trigonal ScTi3Sn2C2 [P3m1] | r2SCAN | C_abs/V of a small sphere in water (400–700 nm): 13 μm²/μm³ | C_abs/V of a small sphere in water (700–1350 nm): 5.8 μm²/μm³
tetragonal Na2Sc2Sb2O [I4/mmm] | r2SCAN | C_abs/V of a small sphere in water (400–700 nm): 9.3 μm²/μm³ | C_abs/V of a small sphere in water (700–1350 nm): 4.4 μm²/μm³